First-principles data

At the r²SCAN level, interstitial O near the interface of HfO2/SiO2 on Si(110) (0.4 Å into the Si from interface 1, the upper (110) face of Si against SiO2, bonded to 2 Si at charge 0, bonded to 2 Si at charge -2) (remark: one site in one model; one charge is only metastable; its depth differs with its charge; the same calculation in HSE06 missed its lab check) shows a transition level above valence band of Si (0/-2) of 1.58 eV.

According to r²SCAN, vacancy-mediated Hf diffusion in cubic RuTi (space group Pm-3m) (on Ti's site, paired with a vacancy of Ti) (remark: this method missed its lab check) has an activation energy of diffusion at a fixed vacancy concentration of 2.67 eV.

At the PBEsol on HSE06 geometries level, the Ga_Si–B_Si pair in 4H-SiC (4H polytype, charge -1, spin 1/2, on the hexagonal site of Si and the hexagonal site of Si, about C1 symmetry, nucleus: B with 4 C at 1.67 to 1.82 Å, part of the defect, 1.67 Å from the atom with the most spin) shows an isotropic ¹¹B hyperfine coupling a of -9.68 MHz, an axial ¹¹B hyperfine coupling b (A∥ = a + 2b) of 1.54 MHz, a quadrupole coupling eQVzz/h of ¹¹B of 0.71 MHz and a net spin on the atom (in its Voronoi cell) of 0.011 electrons.

According to PBEsol at r2SCAN's lattice, the point defect C_i in cubic C (space group Fd-3m) (charge -1, D2 but nearly D2d symmetry, local vibrational mode: the 2nd highest of 2) has a harmonic wavenumber of 1569 cm-1.